Compound & Space group & Theory & Lowest ω$_{opt}$(Γ) (< 0 if imaginary) [cm^-1] \\
\hline
Ge4 Se1 Sn3 Te6 & #8 & PET-MAD-S 1.6 (machine-learned potential) & 27.63 \\